DFT results

SiOCH model surface of methylated a-SiO$_2$ (2.8 Si-CH$_3$/nm², 1.4 OH/nm²), reaction CCTBA → Co2(CO)5(C6H10)* + CO (CCTBA = dicobalt hexacarbonyl tert-butylacetylene) at a full inhibitor layer of (dimethylamino)trimethylsilane (bound by SiMe3(NMe2) + H* → SiC3H9* + C2H7N; 0.7 per nm²), 1.45 nm² supercell
functional: r2SCAN+rVV10
remark: one patch of a glass that a learned potential made; the slab may have a lower form
q$_{Bader}$ of the reacting O atom at the transition state: -1.65 e
q$_{Bader}$ of the reacting Co atom at the transition state: 0.77 e
q$_{Bader}$ of the reacting C atom at the transition state: 1.15 e